compound	symmetry	system	functional	remark	result
amorphous In-Ga-Zn oxide (In:Ga:Zn = 3:1:2)	-	O atom (bonded to 3 In and 1 Ga; 2.42 Å from the defect) at interstitial H (charge -1; as H on metal; nearest metals Ga at 1.7 Å, In at 1.9 Å, In at 2.3 Å, Zn at 3.2 Å and Ga at 3.5 Å)	DFT-r2SCAN	not checked against measurements; a learned potential made the glass; usually not the lowest form at this charge; without the cell's charged background, about 0.2 eV higher per unit of positive charge; with the core hole its sign may differ	initial-state O 1s binding-energy shift (relative to its element's mean in the defect-free film) -0.15 eV; initial-state O 1s binding-energy shift (relative to the same atom without the defect) -0.11 eV
polar Pca2_1 HfO$_{2}$(001) slab between the (110) faces of two tungsten electrodes shorted together	-	8 cation planes thick, bcc W strained to fit the film, abrupt single-domain model, polarization counted from cubic fluorite, with 1/2 O added for each outermost cation at its top interface, polarized toward the top interface	HSE06 band edges on the r2SCAN+rVV10 line-up	this method missed its lab check	electron barrier (interface that the polarization points away from) 2.26 eV; electron barrier (interface that the polarization points toward) 2.57 eV; hole barrier (interface that the polarization points away from) 3.88 eV; hole barrier (interface that the polarization points toward) 3.57 eV
bare α-Al$_{2}$O$_{3}$ (0001) substrate	-	C atom (bonded to N and 3 C) of intact adsorbed Ta(NtBu)(NEt2)3, coverage = 0.73/nm2	HSE06 ΔSCF on r2SCAN+rVV10 geometries	its lab check passed, but had no case like this; partly dissociated, with a bond stretched by over 18%	core-level C 1s binding energy (from the vacuum level of the adsorbate-free surface, calibrated to one measured line) 291.58 eV
a-InGaO (In:Ga = 2:1)	-	O atom (bonded to 2 In and 2 Ga at 1.89 to 2.42 Å), quenched structure 8, no defects	DFT-r2SCAN	such values missed their lab check; a learned potential made the glass	quadrupole coupling C_Q of ¹⁷O 2.42 MHz; field-gradient asymmetry η 0.52
zinc-blende SiGe	F-43m	Zn on Si's site, an ordered alloy, charge -1, spin 1/2, about Cs symmetry	r2SCAN on HSE06 geometries	probably depends on the cell's size	net spin on all the Ge atoms 0.57 electrons; net spin on all the Si atoms 0.35 electrons; net spin on all the Zn atoms 0.08 electrons
amorphous mixed oxide of indium, gallium and zinc in the atomic proportions 1:4:1	-	O atom (bonded to 1 In and 2 Ga; 3.50 Å from the defect) at interstitial H (charge -1; as a hydroxyl; nearest metals Ga at 2.4 Å, Ga at 2.5 Å, In at 2.5 Å, Ga at 3.3 Å and Ga at 3.5 Å)	DFT-r2SCAN	such values missed their lab check; a learned potential made the glass; the structure isn't a minimum in HSE06; metals trap two of the electrons, and in HSE06 such forms are almost never as stable as charge +1; includes a lasting rearrangement of the glass	quadrupole coupling C_Q of ¹⁷O 5.50 MHz; field-gradient asymmetry η 0.22
cluster of 5 Pt atoms on Rh(111)	-	most stable cluster geometry obtained, surface reaction not included	DFT-PBEsol	the same calculation in r2SCAN+rVV10 missed its lab check; a larger cell may hold a lower, longer shape; the program warned about an electronic state	binding energy per atom against free atoms (positive if bound) 5.84 eV
a-InGaO (In:Ga = 1:2)	-	O atom (bonded to 2 In and 1 Ga; 3.78 Å from the defect) at interstitial H (charge +1; as a hydroxyl; nearest metals Ga at 2.4 Å, In at 2.6 Å, Ga at 3.1 Å, Ga at 3.2 Å and In at 3.2 Å)	HSE06 on r2SCAN geometries	such values missed their lab check; a learned potential made the glass; includes a lasting rearrangement of the glass	quadrupole coupling C_Q of ¹⁷O 4.53 MHz
a bilayer of GaSe-type GaInTe2 (Te-In-Ga-Te from the bottom) on GaSe-type GaInTe2 (Te-Ga-In-Te from the bottom) with its upper layer shifted 1/6 of the cell's long diagonal from AbbA AccA stacking	-	sites lettered from the bottom, anions in capitals, AbbA BaaB is at 1/3	r2SCAN+rVV10	not checked against measurements	energy relative to AbbA BaaB stacking 55.34 meV per unit cell; interlayer spacing between the facing atomic planes 3.897 Å
Pt_i in a-SiN:H ([H] = 20 at.%)	-	averaged over the lowest-energy site in each cell	DD-PBE0 on r2SCAN geometries	not checked against measurements; the glass is a bond-switching model; charge or spin leaves the guest in some cells	transition level above valence band (0/-1) 4.33 eV
wurtzite AlN	-	Ge replacing Al adjacent to Li replacing Al, charge 0, spin 1/2, about Cs symmetry, nucleus: Ge with 4 N at 1.82 to 1.89 Å, part of the defect, 4.93 Å from the atom with the most spin	PBEsol on HSE06 geometries	the isotropic part lacks core polarization	isotropic ⁷³Ge hyperfine coupling a -0.19 MHz; axial ⁷³Ge hyperfine coupling b (A∥ = a + 2b) -0.13 MHz
clean adatom-covered Ge(111)-(2×2) surface	-	reaction AsCl3(g) → AsCl2* + Cl* (dissociative adsorption; AsCl2 goes to the Ge rest atom and Cl to the Ge adatom) at an adatom and the nearest rest atom (bare Ge and bare Ge), 1.66 nm² simulation cell	rev-vdW-DF2//r2SCAN+rVV10	not checked against measurements	adsorption energy before reaction (negative if bound) -0.64 eV; reaction energy (from the separated reactants to the product) -1.54 eV
the reaction Ir(CH2CHCHCH2)* → Ir(CH2CHCHCH)* + H* on Ir(100)	-	-	harmonic transition-state theory on optB88-vdW//rev-vdW-DF2	the same calculation in rev-vdW-DF2 missed its lab check on barriers	log10 of the forward rate constant in s⁻¹ (200 °C) 8.6; log10 of the forward rate constant in s⁻¹ (300 °C) 9.3; log10 of the forward rate constant in s⁻¹ (400 °C) 9.9; log10 of the backward rate constant in s⁻¹ (300 °C, per site at unit coverages) 7.8
gaseous SnF(hmds)	-	name: (bis(trimethylsilyl)amido)fluorotin	binary-encounter-Bethe (BEB) theory on Hartree-Fock orbitals with an ωB97M-V threshold	this method missed its lab check	peak total electron-impact ionization cross section 29.3 Å²
gaseous Si(NMe2)3(OEt)	-	name: tris(dimethylamino)(ethoxy)silane	G0W0@ωB97X-D3(BJ)//ωB97X-D3(BJ)	-	binding energy of occupied level 7 (counted from the highest, with levels of like energy grouped) 13.2 eV; binding energy of occupied level 8 (counted from the highest, with levels of like energy grouped) 13.7 eV; binding energy of occupied level 9 (counted from the highest, with levels of like energy grouped) 13.7 eV; binding energy of occupied level 10 (counted from the highest, with levels of like energy grouped) 14.2 eV; binding energy of occupied level 11 (counted from the highest, with levels of like energy grouped) 14.9 eV; binding energy of occupied level 12 (counted from the highest, with levels of like energy grouped) 15.2 eV
HfO$_{2}$-covered Si(001)	-	Hf atom (bonded to 6 O at 2.00 to 2.31 Å and 1 F at 2.66 Å; bonded to the added F; 3.1 Å into the amorphous HfO2 from the interface) at an O vacancy with added F (charge +1; 0.5 Å into the amorphous HfO2 from the interface) in a stack	HSE06 ΔSCF	atoms' shifts narrowly missed their lab check; one small model of the interface; the frozen core made Hf's shifts 21% too large in test molecules	core-level Hf 4f binding-energy shift (relative to the same atom without the defect) 0.11 eV
amorphous In-Zn oxide (In:Zn = 1:2)	-	Zn atom (bonded to 4 O at 1.92 to 2.07 Å), defect-free, quenched sample 5	HSE06 on r2SCAN geometries	such values missed their lab check; a learned potential made the glass	quadrupole coupling C_Q of ⁶⁷Zn 21.6 MHz
Ni$_{3}$Si	No. 221	$\mathrm{Cr_{i}}$ diffusion	PBEsol on r2SCAN geometries	not checked against measurements	migration barrier (within the (001) plane) 0.62 eV; migration barrier (in all three dimensions) 1.43 eV; solution energy at the highest saddle (against bulk Cr) 5.16 eV; energy of the true interstitial above the lowest form, where it takes a host atom's site 0.50 eV; migration barrier as a true interstitial, never resting on a host atom's site 0.79 eV
β-Si3N4	P63/m	C on Si's site next to a vacancy of N, on the N site with 3 Si neighbours at a mean 1.73 Å, net spin 0 μB at charge +1 and 1 μB at charge 0	DFT-r2SCAN	-	mass-weighted displacement ΔQ between the charge states (+1/0) 1.11 amu^½ Å; largest displacement of an atom between the charge states (+1/0) 0.23 Å
amorphous mixed oxide of indium, gallium and zinc in the atomic proportions 3:2:1	-	Ga atom (bonded to 4 O; to 5 O without the defect; 3.74 Å from the defect) at an O vacancy (charge +2; the missing O was bonded to 3 In and 1 Ga; nearest metals In at 2.3 Å, In at 2.4 Å, Ga at 2.4 Å, In at 2.5 Å and Ga at 3.7 Å)	DFT-r2SCAN	such values missed their lab check; a learned potential made the glass	quadrupole coupling C_Q of ⁷¹Ga -29.0 MHz; field-gradient asymmetry η 0.79
a-GaZnO (Ga:Zn = 2:1)	-	O atom (of those within 4 Å) whose 1s level changes most at an O vacancy (charge 0)	LAK with a full core hole on r2SCAN geometries	such values missed their lab check; a learned potential made the glass; some sites include a lasting rearrangement of the glass	scatter (1σ) of the shift of the centroid of the O K-edge absorption (over 32 sites) 0.17 eV; shift of the centroid of the O K-edge absorption (relative to the same atom without the defect, mean over the 11 sites where it's bonded to 2 Ga and 1 Zn) 0.11 eV; shift of the centroid of the O K-edge absorption (relative to the same atom without the defect, mean over the 13 sites where it's bonded to 3 Ga) 0.02 eV; shift of the centroid of the O K-edge absorption (relative to the same atom without the defect, mean over the 3 sites where it's bonded to 1 Ga and 3 Zn) -0.21 eV
clean, distorted cubic TaN(100) surface	-	surface Ta atom (bonded to 5 N, and to O and C of the adsorbate; 0.6 Å below the adsorbate-free surface's top heavy atom; one of 2 alike) beside intact adsorbed W(CO)6, coverage = 0.65/nm2	r2SCAN ΔSCF on r2SCAN+rVV10 geometries	its lab check passed, but had no case like this; the thin slab distorts; the surface is metastable, as it has a lower form; a lower magnetic state wasn't used; the slab is probably too thin, so it may be 0.4 eV off	core-level Ta 4f7/2 binding-energy shift (relative to the substrate's own line) 0.11 eV; initial-state part of the Ta 4f7/2 shift (relative to the substrate's own line) 0.08 eV; final-state (screening) part of the Ta 4f7/2 shift (relative to the substrate's own line) 0.03 eV
α-Ga$_{2}$O$_{3}$	No. 167	Rh replacing Ga, at the chemical-potential limit giving the lowest formation energy, Δμ(Rh) = 0 eV, Δμ(Ga) = -2.83 eV (elemental references)	r2SCAN with HSE06 band edges	not checked against measurements	formation energy with Fermi level at valence band top (charge +3) -3.30 eV; formation energy with Fermi level at valence band top (charge +2) -2.65 eV; formation energy with Fermi level at valence band top (charge +1) -1.55 eV; formation energy with Fermi level at valence band top (charge 0) 0.37 eV; formation energy with Fermi level at valence band top (charge -1) 5.40 eV; formation energy with Fermi level in mid gap 0.37 eV
α-cristobalite SiO$_{2}$(101) with a single-silanol density of 4.9 × 10^14 cm⁻²	-	etch step (*NH)(*O)2SiF + HF(g) + NH3(g) → (*O)2SiF2···*NH2 + NH3(g) (HF adding across the Si-N back bond, with NH3 as the proton's relay; NH in place of one of the site's O neighbours), in-plane supercell area: 1.63 nm2	ωB97M-V//r2SCAN+rVV10 with a CCSD(T) cluster correction	not checked against measurements; a proton is already shared or passed in the adsorbed state	co-adsorption energy of both molecules before reaction (negative if bound) -1.28 eV
interstitial V in amorphous Mo$_{2}$C	-	atom relaxed after insertion at the largest voids, unweighted mean over sites	DFT-r2SCAN	not checked against measurements; a learned potential made the glass	solution energy (against bulk V) 0.05 eV
hydrogen interstitial (H_i) in a-In-Si-Zn-O with In:Si:Zn = 3:1:2	-	average over sites	DD-PBE0	a learned potential made the glass; not checked against measurements; in r2SCAN it would probably ionise first at some sites	lowest single-hop barrier (charge -1, H moves among the metals) 0.86 eV
Ni$_{2}$Al$_{3}$	No. 164	Re impurity, rich limits from the elemental reference phases or the onset of spontaneous vacancy formation, neglecting secondary compound phases	optB86b-vdW on r2SCAN geometries	the same calculation in r2SCAN missed its lab check	equilibrium activation energy of diffusion by Ni vacancies, from its most stable site (Ni-rich) 4.91 eV; equilibrium activation energy of diffusion by Ni vacancies, from its most stable site (Al-rich) 2.62 eV
SiHCl3 adsorbed on Si-terminated tetragonal WSi2(112) precovered with 14.5 F per nm²	-	1.24 nm² cell	RPBE//rev-vdW-DF2	the same calculation in rev-vdW-DF2 missed its lab check on clean surfaces; the surface itself rearranges; the layer rearranges into a lower form than its reference; the layer has a lower arrangement that the search missed; may include a further rebuilding of the surface	adsorption energy (negative if bound) 0.26 eV; change in adsorption energy from the clean surface (positive if weaker) 0.04 eV
ordered Ga$_{0.25}$Al$_{0.75}$P	No. 215	In replacing Al, chemically ordered alloy	r2SCAN with HSE06 band edges	-	only stable charge 0.00 e
α-PbO$_{2}$-type (TiO$_{2}$)_16 cell with Sc occupying 1 and P occupying 1 of the Ti positions	-	energetically preferred among sampled configurations, mechanically free	r2SCAN+rVV10	this method missed its lab check; these methods wrongly put other TiO2 phases below rutile; the α-PbO2-type cell's phonons weren't tested	energy relative to the rutile phase -42.5 meV per formula unit
one Pb atom on a free-standing trigonal-prismatic (1H) WSe$_{2}$ monolayer missing two adjacent Se atoms from its upper face	-	-	r2SCAN+rVV10	this method missed its lab check	binding energy (at its deepest site, against the free atom, positive if bound) 3.07 eV; energy relative to the free atom (at the transition state for passing through) 2.88 eV; energy relative to bulk Pb (at its deepest site) 0.03 eV; energy relative to bulk Pb (at the transition state for passing through) 5.98 eV; energy relative to an adatom on the pristine sheet (at its deepest site) -2.15 eV; energy relative to an adatom on the pristine sheet (at the transition state for passing through) 3.80 eV
hydrolysis of the Ge–Si bond in the SiGe cluster model GeH$_{2}$(SiH$_{3}$)-SiH$_{3}$ by H2O in aqueous solution	-	model with 2 extra explicit waters, reacting directly in pure water without forming an adduct	ωB97M-V/SMD//B3LYP-D4	this method missed its lab check	electronic energy of the reactant complex relative to the separated reactants -19.8 kJ/mol; electronic energy of the transition state relative to the separated reactants (Ge-O forms, Ge-Si breaks and H transfer) 162.8 kJ/mol; electronic energy of the product complex relative to the separated reactants -7.3 kJ/mol